Calculated properties

O-vacancy defect near the SiO2/Si(001) interface, structure 2, 1.4 Å into the Si from interface 1, total charge 0, reaction: Si-Si + H2 → Si-H + H-Si
functional: HISS
remark: one path at one site in one model; may include a change elsewhere in the stack; not checked against measurements
energy of the transition state relative to the neutral site alone and H2 in the gas: 2.50 eV
energy of the final state relative to the neutral site alone and H2 in the gas: 0.34 eV